Simulation summary

Formula & Space group & Functional & Result \\
\hline
monoclinic MnIr₅ & P2/m & r2SCAN+SOC & density of states within about 0.4 eV of the Fermi level 0.861 states/eV per atom; largest spin moment on one atom 3.415 μB; largest orbital moment on one atom, in size 0.086 μB \\
orthorhombic Ru₃RhAu₄ & C222 & PBEsol & density of states within about 0.4 eV of the Fermi level 1.187 states/eV per atom; shear modulus (Hill average) 81.83 GPa; Young's modulus (Hill average) 221.0 GPa; highest zone-centre vibration of the computed cell 214.6 cm⁻¹; energy of mixing from RhAu and RuAu in the I41/amd structure 7.044 meV/atom; Poisson's ratio (Hill average) 0.351 \\